Simulation summary

[r²SCAN] orthorhombic Zr₃BN (Cmcm), neutral nitrogen-site vacancy: vacancy-induced change in total magnetic moment = 0.00 μB
[r²SCAN] MnPt (P4/mmm), neutral Mn vacancy: vacancy-induced change in total magnetic moment = 4.92 μB
[r²SCAN] monoclinic ZrNbO₄ (C2/m), neutral zirconium-site vacancy: vacancy-induced change in total magnetic moment = 0.00 μB
[r²SCAN] orthorhombic LuBeAlO₄ (Pnma), neutral oxygen-site vacancy: vacancy-induced change in total magnetic moment = 0.00 μB
[r2SCAN+D4] trigonal LiThBiTe (P3̄m1), neutral tellurium-site vacancy: vacancy-induced change in total magnetic moment = 0.00 μB
[r²SCAN] cubic CoAl₃₂N₃₁ (P4̄3m), neutral nitrogen-site vacancy: vacancy-induced change in total magnetic moment = 1 μB
[r2SCAN+rVV10] chalcopyrite LiAlTe₂, neutral aluminum-site vacancy: vacancy-induced change in total magnetic moment = 1 μB
[r²SCAN] cubic MgAlV₄O₈ (F4̄3m), neutral oxygen-site vacancy: vacancy-induced change in total magnetic moment = 1.15 μB
[GGA-PBEsol] cubic Nd₂Ir₂O₇ (Fd3̄m), neutral oxygen-site vacancy (remark: 4f moments left out): vacancy-induced change in total magnetic moment = 0.00 μB
[r²SCAN] tetragonal Zr₃Au₄Sn₄ (I4̄2m), neutral tin-site vacancy: vacancy-induced change in total magnetic moment = 0.00 μB
[HSE] cubic BeAl₂O₄ (Fd3̄m), neutral oxygen-site vacancy: vacancy-induced change in total magnetic moment = 0.00 μB
[r²SCAN] Hf2Sn (Pnma), neutral Hf vacancy: vacancy-induced change in total magnetic moment = 0.00 μB